Formula	System	Functional	Remark	Result
O dangling bond (backed by one Si) near the interface of SiO2 on Si0.75Ge0.25(001) strained to Si	z = 5.4 Å into amorphous SiO₂, with z = 0 at interface 1	r2SCAN meta-GGA	one site in one model; shallow levels aren't counted	charge state with the lowest formation energy at every Fermi level in the Si₀.₇₅Ge₀.₂₅ gap -1 e
gaseous SiMe2(NEtMe)	name: (ethylmethylamido)dimethylsilicon	binary-encounter-Bethe (BEB) theory on Hartree-Fock orbitals with an ωB97M-V threshold	not checked against measurements	peak total electron-impact ionisation cross-section 19.6 Å²; E(σ_max) for electron-impact ionization 72 eV